| Compound | Space group | Theory | Elastic constant C44 [GPa] | Poisson's ratio (Hill average) | Longitudinal speed of sound in a polycrystal [km/s] | Transverse speed of sound in a polycrystal [km/s] | Elastic Debye temperature [K] |
|---|---|---|---|---|---|---|---|
| Fe3Co2Pt | P-3m1 | EAM (force field) | 69.06 | 0.343 | 5.382 | 2.633 | 390.4 |